Computed values

GGA-PBEsol run on intermetallic VNi2Zn (P4/mmm), neutral Ni vacancy (Vac_{Ni}), 32 atoms/cell finished: DOS near EF (about ±0.4 eV) = 0.735 states/eV per atom
r²SCAN run on ordered MoReS2.5Te1.5 (Pm) finished: DOS near EF (about ±0.4 eV) = 0.401 states/eV per atom
LDA run on intermetallic Mg2CuGa8 (Cmmm) finished: DOS near EF (about ±0.4 eV) = 0.365 states/eV per atom
r²SCAN+SOC run on TaW2Mo5 (I4/mmm) finished: DOS near EF (about ±0.4 eV) = 0.450 states/eV per atom
SOGGA11 run on cobalt nickel palladium antimonide Co2NiPd11Sb2 (I4/mmm) finished: DOS near EF (about ±0.4 eV) = 1.137 states/eV per atom, spin polarisation near the Fermi level = -51.63 %, maximum local spin moment = 2.113 Bohr magnetons
HSE06 run on manganese palladium phosphide MnPdP (P31m), neutral P vacancy (VP) (3-fold site), 27 atoms/cell finished: DOS near EF (about ±0.4 eV) = 0.302 states/eV per atom, spin polarisation near the Fermi level = 11.17 %, total spin moment per cell = 35.55 Bohr magnetons, maximum local spin moment = 4.113 Bohr magnetons
r²SCAN run on intermetallic TiIrCoAl (F-43m), Fe at the Ir position (FeIr), on 1 of 8 sublattice sites finished: DOS near EF (about ±0.4 eV) = 0.297 states/eV per atom, total spin moment per cell = 7 Bohr magnetons, maximum local spin moment = 1.223 Bohr magnetons
r²SCAN+SOC run on Sc2SbSe (Pnma) finished: DOS near EF (about ±0.4 eV) = 0.497 states/eV per atom
MS-B86bl run on ScGeSe (P4/nmm), neutral Se vacancy (VSe), 24 atoms/cell finished: DOS near EF (about ±0.4 eV) = 0.296 states/eV per atom
vdW-DF3-opt2 run on Be12Nb (I4/mmm), neutral Nb-on-Be antisite (12-fold site), 52-atom cell finished: DOS near EF (about ±0.4 eV) = 0.209 states/eV per atom
r²SCAN run on Cu2GeTe3 (Cm), B at the Ge position (BGe), on 1 of 5 sublattice sites finished: DOS near EF (about ±0.4 eV) = 0.239 states/eV per atom
r²SCAN run on intermetallic NbAu2 (P6/mmm), Pt at the Au position (PtAu), 8.33% Pt substitution finished: DOS near EF (about ±0.4 eV) = 0.305 states/eV per atom
r²SCAN run on MgPd2As (Pnma), neutral Mg vacancy, 32-atom cell finished: DOS near EF (about ±0.4 eV) = 0.355 states/eV per atom
LDA run on Ca2Ni4AlSi3 (C222), Sb substituting for Si (4-fold site), 1 in 9 finished: DOS near EF (about ±0.4 eV) = 0.599 states/eV per atom
r²SCAN run on Zr3MoRh2 (P4/mmm) finished: DOS near EF (about ±0.4 eV) = 0.642 states/eV per atom
HSE06 run on platinum bismuth telluride Pt2Bi3Te (P-3), Pd at the Pt position (PdPt) (next to 6 Bi), on 1 of 12 sublattice sites (remark: doubtful) finished: DOS near EF (about ±0.4 eV) = 0.376 states/eV per atom
HSE06 run on titanium tantalum vanadium carbide Ti3Ta4VC4 (P3m1), Hf at the Ti position (Hf_{Ti}) (site 1 of 3), on 1 of 12 sublattice sites finished: DOS near EF (about ±0.4 eV) = 0.420 states/eV per atom
HSEsol run on intermetallic PtCu6Zn (P4/mmm), neutral antisite Pt on the Cu sublattice (PtCu) (site 1 of 2), 32 atoms/cell finished: DOS near EF (about ±0.4 eV) = 0.217 states/eV per atom
r²SCAN run on ordered InTe0.5Se0.5 (R-3m), neutral antisite Se on the In sublattice (SeIn), 28 atoms/cell finished: DOS near EF (about ±0.4 eV) = 0.398 states/eV per atom
HSE06 run on scandium indium bismuth nitride Sc4InBiN2 (P-6m2) finished: DOS near EF (about ±0.4 eV) = 0.405 states/eV per atom
r²SCAN+SOC run on Y8GeSe3S3 (R-3m) finished: DOS near EF (about ±0.4 eV) = 0.405 states/eV per atom
GGA-PBEsol run on Ti3WFe2 (P4/mmm) finished: DOS near EF (about ±0.4 eV) = 0.685 states/eV per atom
optB88-vdW run on Ta2Pt3S2Se8 (P-1), Bi at the Ta position (BiTa), on 1 of 4 sublattice sites finished: DOS near EF (about ±0.4 eV) = 0.227 states/eV per atom
rVV10 run on vanadium tin niobium sulfide VSn2NbS8 (P2/m), Cl at the S position (Cl_{S}) (site 2 of 4), on 1 of 16 sublattice sites finished: DOS near EF (about ±0.4 eV) = 0.268 states/eV per atom, spin polarisation near the Fermi level = 41.85 %, total spin moment per cell = 4.703 Bohr magnetons, maximum local spin moment = 1.649 Bohr magnetons